Within DFT-LDA, PbVS3 [Cmc21] (spins ferromagnetic) is found to have a magnetic moment of 0.19 μB per atom.